FeZr3 (P4/mmm), Mn(Fe) defect, 1 out of 8 by DFT-PBEsol => energy of substitution 0.3 eV
Mo2V6Nb (C2/m) by DFT-HSE06 => density of states within about 0.2 eV of the Fermi energy 0.957 states/eV per atom
β-molybdenum diboride (R-3m), Cd(Mo) defect, 1 out of 8 by DFT-PBEsol => density of states within about 0.4 eV of the Fermi energy 0.253 states/eV per atom
rock-salt indium monoselenide, W(In) defect, 1 out of 16 by DFT-PBEsol (remark: doubtful) => energy of substitution 1.5 eV
AlCr3ZnMnSe8 (R3m) by DFT-HSE06 => net magnetization 1.0 μB/atom
WSTe, 2D sheet by DFT-PBEsol => valence band maximum below the vacuum level 5.0 eV
CZTS (I-42m) by DFT-HSE06 => theoretical largest gap near E_F 1.261 eV, theoretical electronic gap between occupied and empty levels 1.261 eV
Al2S2Se (C2/m), 2D sheet, 1 monolayer by r2SCAN+D3(BJ) => cleavage energy E_cl 0.4 J m⁻²